DFT results

gas-phase reaction HfCpCl3 + Si(OH)(OSiH3)3 → Hf(OSi(OSiH3)3)Cl3 + CpH, second reactant: a molecular model of a lone silanol; surface modeled: silica by ωB97X-D3(BJ) -> S(products) − S(reactants) at 298 K and 1 bar -32.5 J/(mol K), ΔZPVE from reactants to products -1.4 kJ/mol
amorphous InGaZnO4 (cooled at 3 K/ps), In atom (neighbours O at 2.11, 2.12, 2.22, 2.24 and 2.29 Å; nearest metal Zn at 3.00 Å; 4.64 Å from the defect) at an O vacancy (charge +1; the missing O was bonded to 1 In, 1 Ga and 2 Zn; nearest metals Ga at 1.9 Å, Zn at 2.0 Å, Zn at 2.3 Å, In at 2.5 Å and Zn at 3.0 Å) by r²SCAN (remark: a learned potential made the glass; this form is never the stable one in HSE06) -> s-orbital spin population in the atom's PAW sphere 0.006 electrons, spin-up minus spin-down p occupancy of the atom's PAW sphere 0.004 electrons, d-projected spin population within the atomic PAW sphere 0.001 electrons
BuNH2 adsorbed on bare Co(0001), not dissociated, surface concentration 1.19E14 cm-2 by r2SCAN+rVV10 (remark: this method missed its lab check) -> adsorption energy E_ads (negative = exothermic) -1.44 eV
free-standing TiO2 in the rutile structure (P42/mnm, (100) slab, thickness = 3 cation layers), zero adsorbate coverage by LDA on r2SCAN+rVV10 geometries (remark: not checked against measurements; these methods wrongly put other TiO2 phases below rutile) -> energy difference ΔE relative to the bulk tetragonal rutile (P42/mnm) phase 663.2 meV per cation
amorphous In-Zn oxide (In:Zn = 1:1), O atom (bonded to 3 In and 1 Zn; 3.87 Å from the defect) at interstitial H (charge -1; as a hydroxyl; nearest metals Zn at 2.4 Å, Zn at 2.5 Å, In at 2.5 Å, In at 2.6 Å and In at 2.7 Å) by HSE06 on r2SCAN geometries (remark: such values missed their lab check; a learned potential made the glass; it may ionize in a larger cell; metals trap two of the electrons, and in HSE06 such forms are almost never as stable as charge +1; includes a lasting rearrangement of the glass) -> C_Q(¹⁷O) 3.18 MHz
clean (0001) facet of Ru, reaction C2H5O* + H2 → EtOH + H* at a full inhibitor layer of ethanol (bound by EtOH → C2H5O* + ½ H2; 5.7 per nm²), lateral cell area 1.57 nm², under 10 Pa of gas by transition-state theory on optB88-vdW//r2SCAN+rVV10 (remark: r2SCAN+rVV10 missed its lab check on layers' densities and losses) -> EA (Arrhenius) for volatile product desorption at 250 °C 0.58 eV, lg(k_des/s⁻¹) for gaseous product desorption, T = 250 °C 11.9
amorphous In2O3, O atom (bonded to 4 In; 3.58 Å from the defect) at interstitial H (charge -1; as a hydroxyl; nearest metals In at 2.6 Å, In at 2.7 Å, In at 2.7 Å, In at 2.8 Å and In at 2.9 Å) by LAK on r2SCAN geometries (remark: such values missed their lab check; a learned potential made the glass; it may ionize in a larger cell; metals trap two of the electrons, and in HSE06 such forms are almost never as stable as charge +1) -> C_Q(¹⁷O) -2.38 MHz
gaseous GaMe3(PH3), name: trimethyl(phosphine)gallium by ωB97M-V without VV10//ωB97X-D3(BJ) -> electric dipole moment 3.08 D
h-BN in P63/mmc, O on N's site, at the measured lattice, charge 0, spin 1/2, about Cs symmetry, nucleus: O with 3 B at 1.44 to 1.61 Å, part of the defect, 1.61 Å from the atom with the most spin by r2SCAN on HSE06 geometries (remark: in a test radical the isotropic part was over 25% off the all-electron value) -> Fermi contact hyperfine coupling a_iso of ¹⁷O -86.5 MHz, electron–nuclear dipolar coupling constant T for ¹⁷O (A∥ = A_iso + 2T) -5.55 MHz
2H-MoSe2 (P63/mmc) doped on the Mo site to Ta/(Ta + Mo) = 12.5% (2.0×10²¹ cm⁻³), bulk layered structure, superlattice of neutral dopant atoms, dopant-free r2SCAN+rVV10 cell parameters by r2SCAN on r2SCAN+rVV10 geometries (remark: not checked against measurements) -> change in the Fermi level's distance below the VBM on including SOC (rigid bands of the undoped host holding as many holes) -0.015 eV
KAu4In6 in #187, r2SCAN-relaxed structure by PBEsol + Boltzmann transport with a constant relaxation time (remark: the same calculation in r2SCAN missed its lab check on Hall coefficients for a constant mean free path) -> initial slope dρ_H/dB of the ordinary Hall resistivity for B ∥ a at 295 K (negative if electron-like) 1.23 ×10⁻¹⁰ m³/C, ordinary weak-field Hall coefficient at 295 K with the field along the c axis (negative for electron-like carriers) 7.69 ×10⁻¹⁰ m³/C, direction-averaged initial slope dρ_H/dB of the ordinary Hall resistivity at 295 K (negative if electron-like) 3.38 ×10⁻¹⁰ m³/C
gas-phase reaction AlEt → Al + Et by ωB97M(2)//PBE0-D3(BJ) (remark: not checked against measurements) -> BDE at 298 K 276.8 kJ/mol
polar orthorhombic (Pca21) Hf0.5Zr0.5O2 with Ge on 6.25% of the cation sites and uncompensated vacancies on 3.12% of the O sites, stress-free, one quasi-random Hf15Zr15Ge2O62 cell by r2SCAN+rVV10 -> mean qB(Ge) 1.34 e, mean qB(Hf) 2.72 e, mean qB(Zr) 2.69 e, mean qB(O) -1.35 e
amorphous 10:1:1 indium-gallium-zinc oxide, H atom (neighbours In at 1.90 Å (which has 4 O), In at 2.12 Å (5 O); nearest O at 2.78 and 2.99 Å) at an O vacancy holding one H (charge +1; as H on metal; the missing O was bonded to 3 In; nearest metals In at 2.1 Å, In at 2.2 Å, In at 2.3 Å, In at 3.5 Å and In at 3.8 Å) by r²SCAN (remark: such values missed their lab check, which had only other elements; a learned potential made the glass) -> C_Q(²H) 0.043 MHz, asymmetry parameter of the nuclear quadrupole interaction 0.35
substitutional Mg at the Si site in an amorphous SiO2 stack between Mo(110) electrodes with 1.8 extra O/nm², site in the amorphous SiO2 film with 4 O bonds, 3.2 Å from the electrode's outermost plane at interface 1, 8.9×10¹³ cm⁻² by r²SCAN (remark: one site in one model; includes another atom's leaving its site) -> Bader electron transfer from the defect to the electrode -1.20, shortest bond length of the Mg atom, to O 1.84 angstrom, Bader effective charge of the Mg atom (negative = electrons gained) 1.76 e
amorphous Si3N4 with 4.3×10¹⁴ cm⁻² NH2 and 4.3×10¹⁴ cm⁻² NH, reaction N-H* + HfCl4 → N-HfCl3* + HCl at a full inhibitor layer of pivalic acid (bound by tBuCOOH + NH2* → C5H9O2* + NH3; 3.4 per nm²), less one molecule per cell,, supercell area of 1.16 nm² by optB88-vdW//r2SCAN+rVV10 (remark: not checked against measurements; its edge-sharing tetrahedra may be unusually reactive; one patch of a glass that a learned potential made; the slab has a lower form) -> reaction energy including product desorption, relative to the separated reactants 0.42 eV
zinc-blende CdS in F-43m, P on Cd's site by DD-RSH-CAM -> charge-state transition level (3+/+) referenced to the VBM 1.35 eV, charge-state transition level (3+/+) under the CBM 1.33 eV
180° domain boundary on (31-40) in wurtzite InN, IDB* model, kink interval 3½ cells, step mechanism: kink motion, biaxial strain (in the plane perpendicular to the polarization axis): +4% by r²SCAN (remark: not checked against measurements; one structure has almost no gap) -> domain wall energy 177.3 mJ/m², energy barrier for domain-wall motion by one step, per unit area 59.7 mJ/m²
a free-standing (-111) film of 6 cation layers cut from monoclinic (P21/c) ZrO2, bare, doped with 1 Si for Zr per 44 Å² cell, dopants in the outermost cation layer by PBEsol on r2SCAN+rVV10 geometries (remark: the same calculation in r2SCAN+rVV10 missed its lab check) -> segregation energy relative to the film center (negative = favorable) -1.111 eV per Si
gaseous SiH(OH)3, name: trihydroxysilane by ωB97X-D3(BJ) -> net atomic charge of silicon in the Hirshfeld scheme 0.51 e, partial charge (Hirshfeld) of the lone H on central Si -0.08 e, Hirshfeld charge per hydroxo ligand -0.14 e
gas-phase dissociation toluene⁺ → Ph⁺ + CH3 by ωB97M-V//ωB97X-D3(BJ) (remark: not checked against measurements) -> dissociation energy at 0 K 3.87 eV
uncovered (110) face of molybdenum, C atom (in C2H6Ga; bonded to 3 H and Ga) of the adsorbed product of the step GaMe3 → GaMe2* + Me*, coverage 0.89 × 10¹⁴ cm⁻² by RPBE ΔSCF on r2SCAN+rVV10 geometries (remark: its lab check passed, but had no case like this; the product may have lower forms) -> binding energy Eb of the carbon 1s level with respect to the Fermi energy after calibration to one experimental line 283.53 eV
surface reaction CH3F_ads → CH3_ads + F_ads on NiAl(110), Al/Ni termination by RPBE//rev-vdW-DF2 -> energy of the activated complex relative to the reactant in the gas phase 0.86 eV
pristine (-111) facet of monoclinic-phase ZrO2, ordered monolayer of the phosphonic acid C4H11O3P (R-PO(OH)2 → RPO3H* + H*, R = butyl, H* on a surface anion), molecular coverage 4.51 nm⁻², 2 per periodic cell by BEEF-vdW on rev-vdW-DF2 geometries (remark: not checked against measurements; a proton has passed between the heads, so the equation gives their average form) -> energy of reaction per attached molecule starting from the unfunctionalised substrate and the gas (negative if downhill) -2.19 eV